DFT results

DFT (r2SCAN) run on AuGeP (space group R3m) finished: Au 5d electron count per atom (filled states) = 9.7, DOS-weighted average of E − E_VBM over occupied Au 5d states = -2.94 eV, Ge 4s electron count per atom (filled states) = 1.4, DOS-weighted average of E − E_VBM over occupied Ge 4s states = -8.41 eV, Ge 4p electron count per atom (filled states) = 2.6, DOS-weighted average of E − E_VBM over occupied Ge 4p states = -3.57 eV
DFT (r2SCAN) run on Nb5Ni4As4 (space group I4/m) finished: Nb 4d electron count per atom (filled states) = 4.4, EF-referenced center of mass of the occupied Nb 4d partial DOS = -2.83 eV, Ni 3d electron count per atom (filled states) = 8.9, EF-referenced center of mass of the occupied Ni 3d partial DOS = -2.09 eV, As 4s electron count per atom (filled states) = 1.4, EF-referenced center of mass of the occupied As 4s partial DOS = -12.96 eV
DFT (r2SCAN) run on ordered Zr0.75Ti0.25O2 (space group I-42m) finished: Zr 4d electron count per atom (filled states) = 1.7, DOS-weighted average of E − E_VBM over occupied Zr 4d states = -3.27 eV, Ti 3d electron count per atom (filled states) = 2.0, DOS-weighted average of E − E_VBM over occupied Ti 3d states = -2.92 eV, O 2p electron count per atom (filled states) = 4.9, DOS-weighted average of E − E_VBM over occupied O 2p states = -2.28 eV
r²SCAN+rVV10 run on C6H20Br2N2O2 (space group P-1) finished: C 2p electron count per atom (filled states) = 3.0, DOS-weighted average of E − E_VBM over occupied C 2p states = -5.34 eV, H 1s electron count per atom (filled states) = 0.6, DOS-weighted average of E − E_VBM over occupied H 1s states = -5.61 eV, O 2p electron count per atom (filled states) = 5.0, DOS-weighted average of E − E_VBM over occupied O 2p states = -4.17 eV
DFT (r2SCAN) run on Sc2Ru3Sn (space group P-3m1) finished: Sn 5p electron count per atom (filled states) = 2.7, EF-referenced center of mass of the occupied Sn 5p partial DOS = -3.52 eV
DFT (r2SCAN) run on La2Rh3PtGe4 (space group P-4m2) finished: Pt 5d electron count per atom (filled states) = 8.9, EF-referenced center of mass of the occupied Pt 5d partial DOS = -3.96 eV, Ge 4s electron count per atom (filled states) = 1.4, EF-referenced center of mass of the occupied Ge 4s partial DOS = -9.10 eV, Ge 4p electron count per atom (filled states) = 2.7, EF-referenced center of mass of the occupied Ge 4p partial DOS = -3.48 eV
DFT (r2SCAN) run on Sc4GeC2S (space group P-6m2) finished: Sc 3d electron count per atom (filled states) = 1.7, EF-referenced center of mass of the occupied Sc 3d partial DOS = -2.49 eV, Ge 4s electron count per atom (filled states) = 1.6, EF-referenced center of mass of the occupied Ge 4s partial DOS = -7.88 eV, Ge 4p electron count per atom (filled states) = 2.9, EF-referenced center of mass of the occupied Ge 4p partial DOS = -1.87 eV
DFT (r2SCAN) run on ordered Hf2.5Zr2.5Sn3 (space group Amm2) finished: Hf 5d electron count per atom (filled states) = 3.2, EF-referenced center of mass of the occupied Hf 5d partial DOS = -1.97 eV, Zr 4d electron count per atom (filled states) = 3.0, EF-referenced center of mass of the occupied Zr 4d partial DOS = -1.74 eV, Sn 5s electron count per atom (filled states) = 1.3, EF-referenced center of mass of the occupied Sn 5s partial DOS = -8.20 eV
DFT (r2SCAN) run on NbRhCuGa (space group F-43m) finished: Nb 4d electron count per atom (filled states) = 4.3, DOS-weighted average of E − E_VBM over occupied Nb 4d states = -2.69 eV, Rh 4d electron count per atom (filled states) = 8.2, DOS-weighted average of E − E_VBM over occupied Rh 4d states = -3.09 eV, Cu 3d electron count per atom (filled states) = 9.7, DOS-weighted average of E − E_VBM over occupied Cu 3d states = -3.18 eV
r²SCAN+rVV10 run on Pd3AuTe6 (space group R3) finished: Te 5p electron count per atom (filled states) = 4.2, EF-referenced center of mass of the occupied Te 5p partial DOS = -3.40 eV
DFT (r2SCAN) run on CaPt5Sn2 (space group Immm) finished: Pt 5d electron count per atom (filled states) = 9.1, EF-referenced center of mass of the occupied Pt 5d partial DOS = -3.36 eV, Sn 5s electron count per atom (filled states) = 1.5, EF-referenced center of mass of the occupied Sn 5s partial DOS = -8.28 eV, Sn 5p electron count per atom (filled states) = 2.8, EF-referenced center of mass of the occupied Sn 5p partial DOS = -4.27 eV
DFT (r2SCAN) run on Y2AlGe2 (space group Immm) finished: Y 4d electron count per atom (filled states) = 2.1, EF-referenced center of mass of the occupied Y 4d partial DOS = -1.96 eV, Al 3p electron count per atom (filled states) = 2.1, EF-referenced center of mass of the occupied Al 3p partial DOS = -3.32 eV, Ge 4s electron count per atom (filled states) = 1.3, EF-referenced center of mass of the occupied Ge 4s partial DOS = -8.68 eV
DFT (r2SCAN) run on VCrP4 (space group Cm) finished: V 3d electron count per atom (filled states) = 4.1, EF-referenced center of mass of the occupied V 3d partial DOS = -2.31 eV, Cr 3d electron count per atom (filled states) = 5.4, EF-referenced center of mass of the occupied Cr 3d partial DOS = -2.51 eV, P 3p electron count per atom (filled states) = 3.4, EF-referenced center of mass of the occupied P 3p partial DOS = -4.42 eV
DFT (r2SCAN) run on Ba2RhIrIn4 (space group Amm2) finished: Ba 5p electron count per atom (filled states) = 5.9, EF-referenced center of mass of the occupied Ba 5p partial DOS = -13.64 eV, Rh 4d electron count per atom (filled states) = 8.6, EF-referenced center of mass of the occupied Rh 4d partial DOS = -1.91 eV, Ir 5d electron count per atom (filled states) = 8.3, EF-referenced center of mass of the occupied Ir 5d partial DOS = -2.04 eV
r²SCAN+rVV10 run on Cs3PaNp2S6 (space group C2/m) finished: Cs 5p electron count per atom (filled states) = 5.9, EF-referenced center of mass of the occupied Cs 5p partial DOS = -10.51 eV, Pa 6d electron count per atom (filled states) = 2.4, Pa 5f electron count per atom (filled states) = 1.8, EF-referenced center of mass of the occupied Pa 5f partial DOS = -1.63 eV, Np 6d electron count per atom (filled states) = 2.0
DFT (r2SCAN) run on Ca2Au3Al4Sn (space group P-4m2) finished: Sn 5p electron count per atom (filled states) = 3.0, EF-referenced center of mass of the occupied Sn 5p partial DOS = -3.76 eV
r²SCAN+U run on Bi2MgCrO6 (space group P-1) finished: O 2p electron count per atom (filled states) = 5.0, EF-referenced center of mass of the occupied O 2p partial DOS = -3.38 eV
DFT (r2SCAN) run on Ba3Rh(BO3)3 (space group R-3) finished: O 2p electron count per atom (filled states) = 5.1, DOS-weighted average of E − E_VBM over occupied O 2p states = -3.67 eV
r²SCAN+rVV10 run on C24H18N6O2 (space group P-1) finished: N 2p electron count per atom (filled states) = 3.5, DOS-weighted average of E − E_VBM over occupied N 2p states = -4.60 eV
r²SCAN+rVV10 run on CsCdRhBr6 (space group P312) finished: Cs 5p electron count per atom (filled states) = 6.0, DOS-weighted average of E − E_VBM over occupied Cs 5p states = -7.29 eV, Cd 4d electron count per atom (filled states) = 10, DOS-weighted average of E − E_VBM over occupied Cd 4d states = -7.35 eV, Rh 4d electron count per atom (filled states) = 7.8, DOS-weighted average of E − E_VBM over occupied Rh 4d states = -1.84 eV
DFT (r2SCAN) run on La2AgSn (space group P2_1/m) finished: La 5d electron count per atom (filled states) = 2.1, EF-referenced center of mass of the occupied La 5d partial DOS = -1.61 eV, La 4f electron count per atom (filled states) = 0.1, EF-referenced center of mass of the occupied La 4f partial DOS = -1.29 eV, Ag 4d electron count per atom (filled states) = 9.7, EF-referenced center of mass of the occupied Ag 4d partial DOS = -5.10 eV
r²SCAN+rVV10 run on C22H24N2O8 (space group P-1) finished: N 2p electron count per atom (filled states) = 3.5, DOS-weighted average of E − E_VBM over occupied N 2p states = -4.28 eV
DFT (r2SCAN) run on SrPd4Zn6 (space group P-6m2) finished: Pd 4d electron count per atom (filled states) = 9.6, EF-referenced center of mass of the occupied Pd 4d partial DOS = -3.12 eV, Zn 3d electron count per atom (filled states) = 10, EF-referenced center of mass of the occupied Zn 3d partial DOS = -7.32 eV
r²SCAN+rVV10 run on C28H32N2O4S4 (space group P-1) finished: N 2p electron count per atom (filled states) = 3.4, DOS-weighted average of E − E_VBM over occupied N 2p states = -4.32 eV, S 3p electron count per atom (filled states) = 2.8, DOS-weighted average of E − E_VBM over occupied S 3p states = -3.39 eV